Computed values

Formula  Symmetry  Method  Magnetic moment [μ_B/atom]
GaHfN2  P3m1  r²SCAN  0.00